Calculated properties

| Compound | Space group | Method | Result |
|---|---|---|---|
| F8Rb3TlZn2 | P-3m1 | r²SCAN | basal-plane hole effective mass 3.2 mₑ |
| Ag3Br6I2Th | C2/m | r2SCAN+rVV10 | Re(ε) at 633 nm 4.0; imaginary part of the dielectric constant at a wavelength of 633 nm 0.44 |
| N4OTi5 | Immm | r²SCAN | Re(ε) at 633 nm -12; imaginary part of the dielectric constant at a wavelength of 633 nm 4.3 |
| Ag4F9Mg2 | C2/c | HSE06 | theoretical spin-resolved band gap (one channel) 3.80 eV |